At the HSE (33% exact exchange) defect energies in mass action level, CuI containing 10^16 Li atoms/cm³, grown at 225 °C and anion richness 0.7 (0 = anion-poor, 1 = anion-rich) shows a base-10 logarithm of the hole concentration per cm³ of 19.62 and a thermodynamic supersaturation of -0.428 eV.
At the DFT code (r²SCAN) level, silicon with gallium and phosphorus concentrations of 10^17.3 and 10^16 cm⁻³ respectively, grown at 1100 °C under a hydrogen partial pressure of 10^−4 bar and post-annealed at 600 °C shows a base-10 logarithm of the hole concentration per cm³ of 17.24, a log₁₀(solubility/cm⁻³) of 20.39 and a thermodynamic supersaturation of -0.964 eV.
According to VASP (PBEsol with hybrid band edges), GaAs containing 10^19.3 Zn atoms/cm³, grown at 500 °C and anion richness 1 (0 = anion-poor, 1 = anion-rich) has a base-10 logarithm of the hole concentration per cm³ of 19.27 and a thermodynamic supersaturation of 0.0382 eV.
According to our DFT code (r²SCAN), a 4H-SiC sample with 10^20.35 aluminum impurity atoms per cubic centimeter, grown at an anion share of 1 and a temperature of 2200 °C has a base-10 logarithm of the hole concentration per cm³ of 20.35, a log₁₀(solubility/cm⁻³) of 20.65 and a thermodynamic supersaturation of -0.303 eV.
According to VASP (PBEsol), SiGe alloy (Ge fraction: 5%, dopant: Ga, doping level: 10^16.1/cm³, growth temperature: 700 °C) has a base-10 logarithm of the hole concentration per cm³ of 16.42 and an acceptor ionisation energy of 0.0348 eV.
At the VASP (PBEsol with hybrid band edges) level, SnS containing 10^17.5 Na atoms/cm³, grown at 350 °C and anion richness 1 (0 = anion-poor, 1 = anion-rich) shows a base-10 logarithm of the hole concentration per cm³ of 18.62 and a thermodynamic supersaturation of -0.474 eV.
At the DFT code (r²SCAN) level, GaAs containing 10^18.4 Zn atoms/cm³, grown at 750 °C and anion richness 0.55 (0 = anion-poor, 1 = anion-rich) shows a base-10 logarithm of the hole concentration per cm³ of 18.40, an acceptor ionisation energy of 0.0222 eV and a thermodynamic supersaturation of -0.962 eV.
According to our DFT code (r²SCAN), GaAs, doped with 10^19.62 cm⁻³ Be, grown at 400 °C with anion share 0.6 has a base-10 logarithm of the hole concentration per cm³ of 19.62 and a thermodynamic supersaturation of -0.200 eV.
At the VASP (PBEsol with hybrid band edges) level, C-doped GaAs–32% AlAs (doping level 10^20.4 cm⁻³) after growth at 900 °C and anion share 0.5 shows a base-10 logarithm of the hole concentration per cm³ of 18.39, an acceptor ionisation energy of 0.0350 eV and a thermodynamic supersaturation of 1.49 eV.
According to VASP (PBEsol), Cu2O containing 10^16 N atoms/cm³, grown at 1100 °C and anion richness 1 (0 = anion-poor, 1 = anion-rich) has a base-10 logarithm of the hole concentration per cm³ of 20.81, a log₁₀(solubility/cm⁻³) of 16.30 and a thermodynamic supersaturation of -0.0817 eV.
According to VASP (PBEsol), GaSe containing 10^17.4 Cd atoms/cm³, grown at 750 °C and anion richness 1 (0 = anion-poor, 1 = anion-rich) has a base-10 logarithm of the hole concentration per cm³ of 17.29, a log10 of the compensating charge density in cm⁻³ of 16, a log₁₀(solubility/cm⁻³) of 17.95 and a thermodynamic supersaturation of -0.120 eV.
At the VASP (PBEsol with hybrid band edges) level, germanium containing 10^20.3 gallium atoms per cm³ and grown at 580 °C shows a base-10 logarithm of the hole concentration per cm³ of 20.30 and an acceptor ionisation energy of 0.00817 eV.